HfCrGe in P-62m / r2SCAN meta-GGA / B0: 136 GPa
Ti2MoSn in Cmcm / r2SCAN meta-GGA / interband contribution to ε2 at 0.5 eV: 48 / interband contribution to ε2 at 0.75 eV: 33 / interband contribution to ε2 at 1 eV: 34 / interband contribution to ε2 at 1.25 eV: 34 / interband contribution to ε2 at 1.5 eV: 30 / interband contribution to ε2 at 2 eV: 25
C36H24N6O8S4Zn2 in P-1 / r²SCAN+rVV10 / in-plane effective electron mass m*e,∥: 18 m_e / electron DOS mass mde: 5.8 m_e / effective conduction band density of states (300 K): 3.5e+20 per cm³ / E_CB2 − E_CB1: 0.11 eV / hole effective mass: 11 m_e / in-plane hole effective mass m*h,∥: 7.9 m_e
ScIrSn in P63/mmc / r2SCAN meta-GGA / absorption cross section per unit volume of a small sphere in water from 400 to 700 nm: 14 μm²/μm³ / absorption cross section per unit volume of a small sphere in water from 700 to 1350 nm: 7.9 μm²/μm³
CuAgAuZn in I-4m2 / r2SCAN meta-GGA / DOS at the Fermi level (SOC included): 0.27 per eV per atom
Cs2CdTe2 in Ibam / r²SCAN+rVV10 / enthalpy of formation: -1.1 eV per atom
Ca2RhAgN in P4/mmm / r2SCAN meta-GGA / calculated Eg: 0.0 eV
KAg2VCl6 in R3 / r²SCAN+U+rVV10 / hole effective mass in the ab plane: 4.9 m_e / hole mass parallel to the c-axis: 5.6 m_e